Calculated properties

When the (101) surface of Mg2Sc2Ir4B (space group I4/mmm) (18.7 Å film) is calculated with r²SCAN, the density of states within about 0.2 eV of the Fermi energy is 0.231 states/eV per atom. When Pt1 Ti1(110) (space group P4/mmm, #123) (film thickness 5.9 Å) is calculated with r²SCAN+SOC, the density of states within about 0.2 eV of the Fermi energy is 1.515 states/eV per atom.